Simulation summary

According to ωB97M-V/SMD//B3LYP-D4 with no outer waters and a literature proton hydration energy, the aqueous equilibrium [TiO(OH)4]²⁻ + Cl⁻ + H⁺ ⇌ [TiO2Cl(OH)]²⁻ + 2 H2O (remark: not checked against measurements, and ωB97M-V/SMD's mean absolute error on binding constants is 8.1 log units) has a logarithm of the equilibrium constant (log_10 K) at 25 °C of 8.1 and a standard Gibbs energy of reaction (ΔrG°) at 25 °C of -46.1 kJ mol⁻¹.
According to r2SCAN+rVV10, BuNH2 adsorbed on β-Si3N4(0001) with 6.0 NH2 and 6.0 NH per nm² (intact molecule, surface coverage 0.67 nm^-2) has a Q_Bader(adsorbate), net of -0.01 e and a ΔE_vac on adsorption of 0.10 eV.